Task: estimate the r2SCAN+rVV10 result for a C atom (in C12H33N4Zr; bonded to 2 H, N and C; C-N 1.45 Å, C-C 1.53 Å; one of 3 alike) of reacted Zr(NEtMe)4 (turned into C12H33N4Zr (with H from the slab, on O)) on (0001) surface of α-quartz (SiO2) with 9.7 geminal silanol groups per nm² (adsorbed at an areal density of 0.70/nm²) (remark: other products may be lower).
Answer: shortest C–H bond 1.09 Å, longest C-H bond distance 1.10 Å and height along the surface normal, measured from the adsorbate-free slab's topmost heavy atom 5.5 Å